DFT results

* SiMe3(NMe2) adsorbed on bare rutile SnO2(110), adsorbed as the whole molecule, 0.78 per square nanometre: HSE06-D3//r2SCAN+rVV10 (remark: not checked against measurements; depends on the slab's thickness; at best metastable, as a reacted form is lower in r2SCAN+rVV10) adsorption energy, negative when adsorption is favourable -1.83 eV
* gaseous Sc(MeCp)2, name: bis(methylcyclopentadienyl)scandium: ωB97X-D3(BJ) zero-point energy correction 6.076 eV
* gas-phase ion-pair formation e⁻ + guan → (CH3)2CHNC(N(CH3)2)NC(CH3)2⁺ + H⁻ + e⁻, parent molecule: the neutral radical of the N,N'-diisopropyl-2-dimethylamidoguanidinato ligand: PBE0-D3(BJ)//ωB97X-D3(BJ) (remark: not checked against measurements) 0 K thermochemical threshold energy 7.56 eV
* gas-phase dissociative electron attachment e⁻ + Ni(EtCp)(OH) → Ni(EtCp) + OH⁻: r2SCAN-D4//ωB97X-D3(BJ) (remark: not checked against measurements) 0 K thermochemical threshold energy 2.80 eV
* 1T-PtS<sub>2</sub> monolayer, free-standing, with one top-side S point vacancy and one Ir atom, at the highest point of the minimum-energy path through the sheet: r2SCAN+rVV10 h above the central plane of the sheet 0.17 Å, Ir Bader charge 0.32 e, Hirshfeld-partitioned spin magnetization on Ir 0.02 μ_B, M<sub>tot</sub> 1 μ_B, nearest-neighbour Ir–S distance 2.21 Å, nearest-neighbour Ir–Pt distance 2.50 Å
* Σ5 (310)[001] symmetric tilt grain boundary in CsCl-type NiAl: RPBE (remark: not checked against measurements) specific grain boundary energy 1.009 J/m²
* the gas-phase dissociative ionization e⁻ + Mo(CO)2(CNMe) → Mo(CO)2⁺ + CNMe + 2 e⁻, CNMe: methyl isocyanide: PBE0-D3(BJ)//ωB97X-D3(BJ) (remark: not checked against measurements) 0 K thermochemical threshold energy 9.70 eV
* rutile titania, H<sub>i</sub>–H<sub>i</sub> complex, charge 0, spin 1, about C1 symmetry, nucleus: O with 3 Ti at 1.87 to 2.03 Å, 5.85 Å from the atom with the most spin: DD-PBE0 on HSE06 geometries (remark: the sign means little, as η is near 1) ¹⁷O quadrupole coupling constant 1.29 MHz
* the gas-phase dissociative ionization e⁻ + Si(NsBu2) → Si⁺ + NsBu2 + 2 e⁻: ωB97M-V//ωB97X-D3(BJ) (remark: not checked against measurements) 0 K thermochemical threshold energy 11.70 eV
* wurtzite ZnO (space group P63mc), Al on Zn's site next to a vacancy of Zn, charge +1, spin 1, about Cs symmetry, nucleus: O with 3 Zn at 1.89 to 1.91 Å, 3.47 Å from the atom with the most spin: r2SCAN on HSE06 geometries (remark: in a test radical the isotropic part was over 25% off the all-electron value) isotropic part of the ¹⁷O hyperfine tensor -10.4 MHz, ¹⁷O anisotropic HFCC A<sub>aniso</sub> (A∥ = A<sub>iso</sub> + 2A_aniso) -10.1 MHz
* hydrogen-passivated Ge(100)-2×1 surface with one hydrogen atom on each dimer atom, etch step (*Ge)2(*GeH)GeF + H2O(g) → (*Ge)2GeF(OH) + *GeH2 (H2O breaking the Ge-Ge dimer bond), periodic slab with a lateral area of 1.28 nm²: transition-state theory on RPBE//r2SCAN+rVV10 (remark: r2SCAN+rVV10 missed its lab check on barriers) base-10 logarithm of the reaction rate in s⁻¹ per unoccupied site, starting from the gaseous reactant at 1 Torr and 25 °C -17.0, base-10 logarithm of the reaction rate in s⁻¹ per unoccupied site, starting from the gaseous reactant at 1 Torr and 250 °C -8.7, base-10 logarithm of the reaction rate in s⁻¹ per unoccupied site, starting from the gaseous reactant at 1 Torr and 600 °C -4.1
* CH<sub>3</sub>CHC adsorbed on CoAl(110) exposing both Al and Co atoms: r2SCAN+rVV10//rev-vdW-DF2 (remark: the same calculation in rev-vdW-DF2 missed its lab check; the slab's lower magnetic state isn't used) formation energy relative to CH<sub>4</sub>(g) and H<sub>2</sub>(g) 2.37 eV